1. tetragonal vanadium boride (V3B2) (space group P4/mbm): RPBE//rev-vdW-DF2 (remark: not checked against measurements) harmonic free energy of formation at 200 °C -0.691 eV/atom, harmonic free energy of formation at 300 °C -0.684 eV/atom, harmonic free energy of formation at 400 °C -0.676 eV/atom
2. amorphous TiO2 film surface with an areal OH density of 4.1/nm², reaction O-H* + SiMe2(NMe2)2 → O-SiMe2(NMe2)* + HNMe2 (SiMe2(NMe2)2 = bis(dimethylamino)dimethylsilane), A = 1.46 nm², P = 10 Pa: transition-state theory on rev-vdW-DF2//r²SCAN+rVV10 (remark: this method missed its lab check on sticking probabilities; one patch of a glass that a learned potential made; the saddle may be that of another motion) Arrhenius activation energy of the reaction from the adsorbed state (250 °C) 0.40 eV, log10 of the rate constant of the reaction from the adsorbed state in s⁻¹ (250 °C) 7.6, log10 of the reverse rate constant in s⁻¹ (250 °C) -0.8, log10 of the reaction probability per collision (250 °C) -3.6
3. gaseous MnI2, name: manganese diiodide: ωB97M-V//ωB97X-D3(BJ) (remark: spin-contaminated) change in the cation's energy on relaxing from the neutral's geometry -0.22 eV
4. monoclinic HfO2 of space group P21/c doped with Nb at a 12.5% cation-site fraction and N at a 6.25% anion-site fraction, 0 GPa, Hf28Nb4O60N4 quasirandom supercell, single configuration: r²SCAN+rVV10 effective coordination number of N 3.7, mean bond length of N 2.108 Å
5. amorphous In-Ga-Zn oxide (In:Ga:Zn = 3:1:2), O atom (bonded to 1 In, 1 Ga and 1 Zn at 1.81 to 2.17 Å) (the higher in coupling of 2 such), defect-free, quenched sample 7: HSE06 on r²SCAN geometries (remark: such values missed their lab check; a learned potential made the glass) quadrupole coupling C_Q of ¹⁷O 5.44 MHz
6. an isolated pair of neutral Mo and Ag atoms, lowest electronic state found, spin-unrestricted: scalar-relativistic r²SCAN expectation value of S² (0.7 Å apart) 3.79, expectation value of S² (0.8 Å apart) 8.76, expectation value of S² (0.9 Å apart) 3.79, expectation value of S² (1 Å apart) 3.78, expectation value of S² (1.1 Å apart) 3.77, expectation value of S² (1.2 Å apart) 3.77
7. oxygen at the coincidence-lattice interface of molybdenum (110) with the nitrogen-terminated (111) face of TiN, area per solute 0.98 nm², supercell with 14:13 surface cells, rotation angle 0.8°, in-plane strains in TiN of 0.2% and -2.7%: r2SCAN meta-GGA (remark: not checked against measurements; an idealized interface, with no sites tried inside the TiN) segregation energy from an interstitial site in bulk Mo (negative if bound) (most stable site) -2.16 eV
8. bare Ta(110) slab, surface Ta atom (bonded to H and 10 Ta; level with the adsorbate-free surface's top heavy atom; one of 2 alike) beside reacted EtSH (split into C2H5S (on Ta) and H (on Ta)), adsorbed at a surface density of 0.81 × 10¹⁴ per cm²: PBEsol ΔSCF on r²SCAN+rVV10 geometries (remark: its lab check passed, but had no case like this; other products may be lower) core-level Ta 4f7/2 binding energy (from the Fermi level, calibrated to one measured line) 22.01 eV, core-level Ta 4f7/2 binding-energy shift (relative to the substrate's own line) 0.44 eV
9. Br adsorbed on clean Cu(111), coverage 1.5 nm⁻², reaction Br(g) → Br(surface), periodic surface cell, 0.66 nm² in area: rev-vdW-DF2//r²SCAN+rVV10 (remark: r2SCAN+rVV10 missed its lab check) mean reaction energy (from zero up to this coverage) -3.04 eV
10. a 6-atom Fe cluster on monolayer MoS2, unreacted with the surface: GGA-PBEsol (remark: the same calculation in r2SCAN+rVV10 missed its lab check; its magnetic state differs between methods; the flat form isn't level) energy of the heaped or upright form less the flat-lying form -1.38 eV
11. Al2Y (space group Fd-3m), Al on Y's site paired with one Y vacancy: PBEsol + transition-state theory with r²SCAN vibrations (remark: the same calculation in r2SCAN missed its lab check on diffusion in compounds) log10 of the defect's own diffusion coefficient in cm²/s at 300 °C -14.3
12. NbBr4 adsorbed on Si-terminated NbSi2(10-12): detailed balance with unit sticking on RPBE//rev-vdW-DF2 (remark: the same calculation in rev-vdW-DF2 missed its lab check on binding energies) log10 of the desorption rate constant in s⁻¹ (200 °C) 2.0, log10 of the desorption rate constant in s⁻¹ (300 °C) 4.9, log10 of the desorption rate constant in s⁻¹ (400 °C) 6.8
13. substrate-free HfO2 film 3 cation layers thick, cut parallel to the (110) plane of the cubic Fm-3m crystal, uncovered surfaces, symmetry kept fixed: HSE06 on r²SCAN+rVV10 geometries (remark: not checked against measurements; keeps its phase only while its symmetry is held; the k-mesh can miss a band edge) electron affinity (from the bulk band edge, mean of both faces) 0.89 eV
14. Ga + Ru system (two neutral atoms in free space), pair potential normalized to the Coulomb repulsion of the bare nuclei, lowest electronic state obtained: scalar-relativistic r²SCAN (remark: not checked against measurements) screening function (2.2 Å apart) -0.000253
15. gallium arsenide (GaAs) (space group F-43m), ordered alloy with carbon at a site fraction x = 1/8 on the gallium sublattice, cell formula Ga7CAs8, SG F-43m, charge 0, tensile axis [111], other σij = 0: RPBE (remark: not checked against measurements; the functionals may not fail in the same way; earlier instabilities weren't tested) change in the ideal tensile strength from the pure host's -51.6 %
16. GaN(1-100) with an overlayer of Si3N4, N atom (bonded to 4 Ga at 1.94 to 1.96 Å; 6.3 Å into the GaN from the interface) in a stack: r²SCAN ΔSCF on HSE06 geometries (remark: atoms' shifts narrowly missed their lab check; one small model of the interface) core-level N 1s binding-energy shift (relative to the mean line inside the GaN) 0.00 eV